DFT results

r²SCAN+rVV10 gives a C atom (bonded to 2 F and C, and to Ir of the surface) of intact adsorbed hexafluorobutadiene on 0.25 ML O(fcc)/Ir(111)-(2×2) (areal coverage of 0.98 per square nanometer) (remark: at best metastable, as a reacted form is lower; a bond of the surface opens) a C–F bond length of 1.36 Å, an internuclear distance of the carbon-carbon bond of 1.54 Å, a carbon–iridium bond distance to the surface of 2.07 Å and a vertical distance above the highest heavy atom of the adsorbate-free surface of 0.9 Å.

r²SCAN+rVV10 predicts that a C atom (in C4F6; bonded to 2 F and C, and to O of the surface) of reacted hexafluorobutadiene (inserted into a surface Si-O bond) on dried amorphous SiO2, with strained, exposed Si and 1.4 free OH per nm² (coverage 0.69 per nm²) (remark: one small patch, and a learned potential made the glass; the surface is metastable, as it has a lower form; other products may be lower) has a C–F bond length of 1.36 Å, an internuclear distance of the carbon-carbon bond of 1.55 Å, a carbon–oxygen bond distance to the surface of 1.35 Å and a vertical distance above the highest heavy atom of the adsorbate-free surface of -0.5 Å.